r2SCAN run on AlBN2 (P-6m2) finished: calculated band-gap energy = 2.90 eV
PBEsol run on MgBi2TiO6 (R-3), +0.5% biaxial strain in the (0001) plane finished: calculated band-gap energy = 2.44 eV